Computed values

We ran r²SCAN on Ta substituting for Al at the (211) twin boundary in θ-CuAl2 (one solute atom per 0.74 nm²) (remark: not checked against measurements) and found that its ΔW$_{sep}$ per solute atom (Rice-Wang), as-cleaved solute site, negative for embrittlement is 1.67 eV, its change in work of separation per unit area (solute left in its as-cleaved position) is 0.36 J/m^2 and its surface segregation energy from a substitutional site in bulk CuAl$_{2}$, solute left at its as-cleaved site (negative if bound) is 1.02 eV.
We ran r²SCAN on polar orthorhombic (Pca21) HfO$_{2}$ with Mg on 6.25% of the cation sites and compensating vacancies on 3.12% of the O sites ((111) film, +2% biaxial strain, Hf$_{30}$Mg$_{2}$O$_{62}$ SQS cell, homogeneous polarization switching with polar and spacer layers interchanged) (remark: the same calculation in r2SCAN+rVV10 missed its lab check; another path to the same state is lower; real films switch at far lower fields) and found that its intrinsic switching field from the maximum slope of the energy path, forward is 12.8 MV/cm and its intrinsic E$_{c}$ from the steepest slope of the path (backward) is 10.3 MV/cm.
When an O atom (bonded to 2 Hf at 2.06 to 2.36 Å and 2 Zr at 2.14 to 2.28 Å; 2.4 Å from the defect's centre; 5.4 Å into the orthorhombic Hf0.5Zr0.5O2 from the interface) at an O vacancy (charge +1; spin moment 1 μB; 4.5 Å into the orthorhombic Hf0.5Zr0.5O2 from the interface) in a stack of orthorhombic Hf$_{0.5}$Zr$_{0.5}$O$_{2}$(100)/amorphous SiO$_{2}$ stack is calculated with PBEsol ΔSCF on HSE06 geometries (remark: atoms' shifts narrowly missed their lab check; one small model of the interface; the alloy is an ordered stand-in; the mean of any spin-split line), the defect-induced shift in the O 1s binding energy of the same atom is 0.21 eV.
When an O atom (bonded to 1 In, 1 Ga and 1 Zn; 2.78 Å from the defect) at an O vacancy holding one H (charge +1; as H on metal; the missing O was bonded to 1 In and 2 Ga; nearest metals Ga at 1.8 Å, In at 1.9 Å, Ga at 2.8 Å, Ga at 3.3 Å and Ga at 3.4 Å) in amorphous In-Ga-Zn oxide (In:Ga:Zn = 2:3:1) is calculated with r²SCAN (remark: such values missed their lab check; a learned potential made the glass), the ¹⁷O QCC (C_Q) is 5.48 MHz and the EFG asymmetry parameter η is 0.63.
We ran rev-vdW-DF2 on the formation of 2 OH* from H$_{2}$O$_{2}$* on Rh(111) at a precoverage of 3.0 CH$_{2}$CHCH$_{2}$ nm⁻² (supercell area of 1.01 nm²) and found that its length of the breaking O-O bond at the TS is 1.65 angstrom, its rigid-slab imaginary frequency at the first-order saddle point, given as a positive number is 314 1/cm, its transition-state net Bader charge of the adsorbate is -0.22 e and its ΔE$_{ZPE}$‡ for the forward reaction is -0.04 eV.
We ran RPBE//rev-vdW-DF2 on SiH3N(CH3)2 adsorbed on Ni/Si-terminated NiSi(111) precovered with 3.5 N(CH3)2 per nm² (1.16 nm² cell) (remark: the same calculation in rev-vdW-DF2 missed its lab check on clean surfaces; an adsorbed state may be short-lived; it may split as it lands; it binds differently on the clean surface) and found that its change in adsorption energy relative to the clean surface (positive = weaker binding) is 0.56 eV.
We ran r2SCAN+rVV10 on the band of the C-H stretch of CH3 bonded to N (the lower in wavenumber of 2 such; one mode per cell) at the reacting site after the step SiMe3(NMe2) → SiMe3* + NMe2* on pristine (0001) face of beta-Si$_{3}$N$_{4}$ (1.5 nm² surface cell) (remark: the product may have lower forms) and found that its bond length averaged over the stretching bonds is 1.100 angstrom and its longitudinal interatomic force constant (Cartesian IFC) of the bond is 27.2 eV/Å².
When an ordered monolayer of the phosphonic acid C10H6F17O3P (R-PO(OH)2 → RPO3H* + H*, R = 1H,1H,2H,2H-perfluorodecyl, H* on a surface anion) on clean GaN(10$\bar{1}$0) is calculated with optB88-vdW on rev-vdW-DF2 geometries (remark: this kind of calculation missed its lab check; at one density or more, protons moved, so the layer isn't quite the equation's product), the energetically most favorable coverage on a per-molecule basis (out of 2.03, 2.43 and 3.04) is 3.04 molecules/nm².
We ran DD-PBE0 on HSE06 geometries on the complex formed by Cl incorporated on the O sublattice and Hf incorporated on the Zr sublattice (ClO–HfZr) in baddeleyite (zirconium dioxide) (charge 0, spin 1/2, on the O site with 3 Zr at a mean 2.09 Å, about C1 symmetry, nucleus: Zr with 7 O at 2.06 to 2.29 Å, 5.58 Å from the atom with the most spin) (remark: hardly checked against measurements for such a metal; the orbital term is left out, and may be large; the isotropic part lacks core polarization) and found that its anisotropic component (A∥ − A$_{iso}$)/2 of the ⁹¹Zr hyperfine tensor is 0.32 MHz.
When an I atom (in I3Sn; bonded to Sn) of the adsorbed product of the step O-H* + SnI4 → O-SnI3* + HI on (0001) face of wurtzite-structure ZnO after hydroxylation, carrying 5.6 OH bridges per nm² (adsorbate coverage of 0.92 per nm²) is calculated with r2SCAN on r2SCAN+rVV10 geometries (remark: the slab has an unscreened polarization field; the product may have lower forms; less sure, as electrons probably drifted into a level that the hole pulls down), the net Bader charge of the core-ionized iodine atom, core-hole charge included is 0.21 e and the Bader electrons gained by the adsorbate upon core-hole creation (overestimates the charge transfer) is 0.38.
We ran DD-RSH-CAM on a Ti interstitial defect (Ti$_\text{i}$) in zircon (ZrSiO$_{4}$) (remark: a lower state may be missing; less sure for a partly filled d or f shell; this method missed its lab check) and found that its (4+/3+) thermodynamic transition level above the valence band edge is 2.92 eV, its (4+/3+) thermodynamic transition level below the conduction band edge is 5.07 eV, its (3+/2+) thermodynamic transition level above the valence band edge is 4.41 eV, its (3+/2+) thermodynamic transition level below the conduction band edge is 3.58 eV, its (2+/+) thermodynamic transition level above the valence band edge is 5.82 eV and its (2+/+) thermodynamic transition level below the conduction band edge is 2.18 eV.
We ran DD-PBE0 on HSE06 geometries on Cr incorporated on the Al sublattice (CrAl) in corundum (aluminum oxide) (charge +1, spin 1, about C1 symmetry, nucleus: Al with 6 O at 1.85 to 1.96 Å, 3.27 Å from the atom with the most spin) and found that its quadrupole coupling constant C$_{Q}$(²⁷Al) is -1.85 MHz and its ∫(ρ↑ − ρ↓) dV over the atom's Voronoi cell is 0.003 electrons.
When an O atom (bonded to 3 Ga at 1.83 to 1.93 Å) in amorphous In-Ga oxide (In:Ga = 2:1) (defect-free, quenched sample 3) is calculated with LAK on r2SCAN geometries (remark: such values missed their lab check; a learned potential made the glass), the ¹⁷O QCC (C_Q) is 6.52 MHz.
When electron-impact ion-pair formation from gas-phase SeCl(NiPr$_{2}$) yielding SeCl⁻ and rearranged NiPr$_{2}$⁺ is calculated with PBE0-D3(BJ)//ωB97X-D3(BJ) (remark: not checked against measurements), the 0 K thermochemical threshold energy is 4.59 eV.
When an O atom (bonded to 3 In and 1 Ga; 2.55 Å from the defect) at interstitial H (charge -1; as H on metal; nearest metals Ga at 1.6 Å, Ga at 2.9 Å, In at 2.9 Å, In at 3.0 Å and Ga at 3.2 Å) in amorphous InGaO_x (In/Ga = 3/1) is calculated with HSE06 on r2SCAN geometries (remark: such values missed their lab check; a learned potential made the glass; usually not the lowest form at this charge), the ¹⁷O QCC (C_Q) is 1.56 MHz.
When wz-ZnS with a cation-site Cd concentration of 50% (zero external stress, single Zn$_{24}$Cd$_{24}$S$_{48}$ SQS cell, concerted ferroelectric switching via layered hexagonal geometry) is calculated with PBEsol (remark: not checked against measurements), the ferroelectric switching energy barrier is 257.5 meV per formula unit, the end-point energy difference of the switching path (final minus initial) at fixed dopant arrangement is 0.2 meV per formula unit and the ferroelectric polarization P$_{s}$ along c, half of the total reversal 2P_s is 58.6 μC/cm2.